Calculated properties

polar orthorhombic (Pca21) Hf0.5Zr0.5O2 with Co on 6.25% of the cation sites and compensating vacancies on 3.12% of the O sites, stress-free, one quasi-random Hf15Zr15Co2O62 cell; r2SCAN+rVV10 (remark: not checked against measurements); bulk modulus (Voigt–Reuss–Hill average): 212 GPa; isotropic aggregate shear modulus, (GV + GR)/2: 97 GPa
Ce-doped o-ZrO₂ (Pca2₁) at 12.5% of the cation sites, with the dopants layered in successive adjacent cation planes perpendicular to b, stress-free, Zr28Ce4O64 cell; DFT-PBEsol (remark: not checked against measurements); bulk modulus (Voigt–Reuss–Hill average): 207 GPa; isotropic aggregate shear modulus, (GV + GR)/2: 93 GPa
gadolinium and titanium co-doped monoclinic ZrO₂ (P21/c) on 12.5% and 6.25% of cation sites respectively, with 3.12% of O sites vacant for charge compensation, stress-free, one quasi-random Zr26Gd4Ti2O62 cell; r2SCAN+rVV10 (remark: not checked against measurements); bulk modulus (Voigt–Reuss–Hill average): 143 GPa; isotropic aggregate shear modulus, (GV + GR)/2: 81 GPa
Hf₀.₇₅Zr₀.₂₅O₂ in the polar orthorhombic Pca2_1 phase, stress-free, one quasi-random Hf24Zr8O64 cell; DFT (r2SCAN) (remark: not checked against measurements); bulk modulus (Voigt–Reuss–Hill average): 219 GPa; isotropic aggregate shear modulus, (GV + GR)/2: 116 GPa
Ge-doped monoclinic (P21/c) ZrO₂ with 6.25% of the cation sites substituted, the dopants filling adjacent cation planes in turn, normal to the polar phase's c axis, stress-free, Zr30Ge2O64 cell; r2SCAN+rVV10 (remark: not checked against measurements); bulk modulus (Voigt–Reuss–Hill average): 209 GPa; isotropic aggregate shear modulus, (GV + GR)/2: 85 GPa
polar Pca2₁ phase of ZrO₂ with 12.5 cat.% Al and 12.5 cat.% Nb, stress-free, one quasi-random Zr24Al4Nb4O64 cell; r2SCAN+rVV10 (remark: not checked against measurements; uncertain, as one strain is very soft); bulk modulus (Voigt–Reuss–Hill average): 159 GPa; isotropic aggregate shear modulus, (GV + GR)/2: 79 GPa
Pca2_1 HfO₂:Mo with 6.25% Mo and 3.12% charge-compensating vacancies, both on the cation sublattice, stress-free, one quasi-random Hf29Mo2O64 cell; DFT-PBEsol (remark: not checked against measurements); bulk modulus (Voigt–Reuss–Hill average): 186 GPa; isotropic aggregate shear modulus, (GV + GR)/2: 100 GPa
Si-doped polar orthorhombic (Pca2_1) Hf₀.₅Zr₀.₅O₂ with Si on 6.25% of the cation sites and uncompensated vacancies on 3.12% of the O sites, stress-free, one quasi-random Hf15Zr15Si2O62 cell; DFT (LDA) (remark: not checked against measurements; uncertain, as one strain is very soft); bulk modulus (Voigt–Reuss–Hill average): 211 GPa; isotropic aggregate shear modulus, (GV + GR)/2: 86 GPa
Ti-substituted Hf₀.₅Zr₀.₅O₂ (monoclinic, P21/c) with a Ti cation fraction of 3.12%, stress-free, one quasi-random Zr16Hf15TiO64 cell; r2SCAN+rVV10 (remark: not checked against measurements); bulk modulus (Voigt–Reuss–Hill average): 179 GPa; isotropic aggregate shear modulus, (GV + GR)/2: 97 GPa
vanadium-doped monoclinic Hf₀.₅Zr₀.₅O₂, S.G. P21/c, cation-site fractions 12.5% V and 3.12% compensating vacancies, stress-free, one quasi-random Zr14Hf13V4O64 cell; r2SCAN+rVV10 (remark: not checked against measurements); bulk modulus (Voigt–Reuss–Hill average): 188 GPa; isotropic aggregate shear modulus, (GV + GR)/2: 81 GPa
Pca2_1 ZrO₂:(Y,Ti) with 6.25% Y and 3.12% Ti on the cation sublattice and 1.56% charge-compensating V_O on the O sublattice, stress-free, one quasi-random Zr29Y2TiO63 cell; DFT (LDA) (remark: not checked against measurements; uncertain, as one strain is very soft); bulk modulus (Voigt–Reuss–Hill average): 222 GPa; isotropic aggregate shear modulus, (GV + GR)/2: 99 GPa
polar orthorhombic (Pca21) ZrO2 with S on 3.12% of the anion sites, stress-free, Zr32O62S2 cell; DFT-PBEsol (remark: not checked against measurements); bulk modulus (Voigt–Reuss–Hill average): 198 GPa; isotropic aggregate shear modulus, (GV + GR)/2: 95 GPa